DFT results

At the PBEsol on HSE06 geometries level, the Ge–Ge complex (Ge(Al)–Ge(Al)) in corundum (Al2O3) (charge -1, spin 1/2, about C1 symmetry, nucleus: O with 3 Al at 1.81 to 1.97 Å and 1 Ge at 1.97 Å, 1.97 Å from the atom with the most spin) (remark: this charge is never the stable one) shows an a_iso(¹⁷O) of -99.5 MHz, an anisotropic ¹⁷O hyperfine coupling constant b (A∥ = a + 2b) of -17.1 MHz, a nuclear quadrupole coupling constant of ¹⁷O of 2.27 MHz and a local spin population from Voronoi analysis of 0.107 electrons.
According to HSE, Y on Zr's site in monoclinic ZrO2 in P21/c (charge 0, spin 1/2, about C1 symmetry, nucleus: O with 2 Zr at 2.00 to 2.12 Å and 1 Y at 2.17 Å, 2.89 Å from the atom with the most spin) (remark: a lower, rearranged state exists) has an a_iso(¹⁷O) of -5.75 MHz, an anisotropic ¹⁷O hyperfine coupling constant b (A∥ = a + 2b) of -5.27 MHz, a nuclear quadrupole coupling constant of ¹⁷O of -0.93 MHz, an electric field gradient asymmetry parameter of 0.33, a local spin population from Voronoi analysis of 0.029 electrons and an atomic s spin population ρ_s (PAW sphere) of 0.001 electrons.
At the HSE level, the Ta–Sc complex (Ta(Hf)–Sc(Hf)) in m-HfO2 (charge +1, spin 1/2, about C1 symmetry, nucleus: O with 2 Hf at 2.14 to 2.24 Å and 1 Sc at 2.19 Å, with the most spin) shows an a_iso(¹⁷O) of -44.5 MHz, an anisotropic ¹⁷O hyperfine coupling constant b (A∥ = a + 2b) of -122 MHz, a nuclear quadrupole coupling constant of ¹⁷O of -14.5 MHz, an electric field gradient asymmetry parameter of 0.09, a local spin population from Voronoi analysis of 0.827 electrons and an atomic s spin population ρ_s (PAW sphere) of 0.012 electrons.